Q: What does r²SCAN+rVV10 give for trigonal ThMg4As4 (No. 164)?
A: The formation energy from the elements is -0.84 eV/atom.

Task: estimate the r²SCAN result for rhombohedral Li4Co5O10 (No. 166) (remark: the magnetic order is undecided).
Answer: net magnetic moment μ 0.00 μB/atom

Task: estimate the r²SCAN result for BaCu2PdO4 (P4/mmm).
Answer: maximum local magnetic moment 0.48 μB, magnetic polarization J 0.00 T, absolute DOS spin polarization at E_F 0.0 % and energy of the lowest non-ferromagnetic order relative to the ferromagnetic state -59.3 meV per magnetic atom

Q: What does HSE06 give for half-Heusler ZrPtSn?
A: The calculated minimum direct energy gap is 2.17 eV.

Task: estimate the r²SCAN+rVV10 result for trigonal Th2CF2 (No. 164).
Answer: calculated bandgap energy 0.00 eV

Q: What does r²SCAN+U give for monoclinic MnFe4F15 (No. 15)?
A: The D_calc is 3.70 g/cm^3 and the ΔE vs. competing phases is 9 meV atom⁻¹.

Task: estimate the r²SCAN result for tetragonal Na2FeCuAs2 (No. 115).
Answer: formation energy from the elements -0.42 eV/atom

Q: What does r²SCAN+rVV10 give for rhombohedral NaCdCl3 (No. 148)?
A: The D_calc is 3.32 g/cm^3, the ΔE vs. competing phases is 6 meV atom⁻¹ and the cohesive energy (E_coh) is 2.99 eV/atom.

Q: What does r²SCAN give for tetragonal NaLi2Mg2H7 (No. 139)?
A: The formation energy from the elements is -0.32 eV/atom.

Task: estimate the r²SCAN result for tetragonal MnPdAu (No. 107).
Answer: maximum local magnetic moment 4.12 μB, magnetic polarization J 0.00 T, absolute DOS spin polarization at E_F 0.0 % and energy of the lowest non-ferromagnetic order relative to the ferromagnetic state -52 meV per magnetic atom

Task: estimate the r²SCAN+U result for rhombohedral Mg2CrRuO6 (No. 146).
Answer: D_calc 4.82 g/cm^3 and ΔE vs. competing phases 12 meV atom⁻¹

Task: estimate the r²SCAN result for orthorhombic perovskite lutetium cobalt oxide.
Answer: formation energy from the elements -2.59 eV/atom

Q: What does r²SCAN give for cubic Co3Ge (No. 225)?
A: The maximum local magnetic moment is 1.85 μB, the magnetic polarization J is 1.15 T, the absolute DOS spin polarization at E_F is 54 % and the energy of the lowest non-ferromagnetic order relative to the ferromagnetic state is 115.9 meV per magnetic atom.

Task: estimate the r²SCAN result for Ni21Ga2B6 (Fm-3m) (remark: the magnetic order is undecided).
Answer: maximum local magnetic moment 0.69 μB, magnetic polarization J 0.08 T and absolute DOS spin polarization at E_F 33 %

Q: What does r²SCAN give for tetragonal LaAlSi (No. 109)?
A: The formation energy from the elements is -0.74 eV/atom.

Task: estimate the r²SCAN result for tetragonal silver(I) perrhenate (No. 141).
Answer: r2SCAN high-frequency relative permittivity 3.61

Task: estimate the r²SCAN+rVV10 result for KCdAlSb2 (Cmme).
Answer: formation energy from the elements -0.38 eV/atom

Q: What does PBEsol+Gutzwiller give for monoclinic Cs2Ti2Sb2O (No. 12)?
A: The DFT+Gutzwiller mass renormalization is 1.16, the T-linear electronic heat capacity coefficient per formula unit within the Gutzwiller approximation (GA) is 19.4 mJ/(mol K²) and the RMS local magnetic moment along one axis on the most magnetic site (Gutzwiller approximation) is 1.47 μB.

Task: estimate the r²SCAN+rVV10 result for triclinic SbI3Cl8 (No. 2).
Answer: formation energy from the elements -0.60 eV/atom

Task: estimate the r²SCAN result for YNi2Al3 (P6/mmm).
Answer: average volume per atom 15.7 Å³/atom

Task: estimate the r²SCAN result for Rb2CuMgF6 (Pmmm).
Answer: current spin polarization P (maximized over direction) 0.0 %, maximum altermagnetic splitting ΔE_max 0.00 eV, average AM spin splitting 0.000 eV and energy of the lowest non-altermagnetic order relative to the lowest altermagnetic order -1.5 meV per magnetic atom

Q: What does r²SCAN+U give for monoclinic Mg3NiO4 (No. 15)?
A: The average volume per atom is 9.2 Å³/atom.

Task: estimate the HSE06 result for orthorhombic Cs2VP2 (No. 72).
Answer: calculated minimum direct energy gap 0.66 eV and D_calc 3.67 g/cm^3

Task: estimate the r²SCAN result for LiBa4B3N6 (Im-3m).
Answer: net magnetic moment μ 0.00 μB/atom